## CuGaS2(101) with a K2Se3(110) overlayer, coincidence cell 2
r2SCAN+rVV10 results
work of separation: 0.416 J/m²
shortest distance across: 2.35 Å
interface dipole: -1.39 eV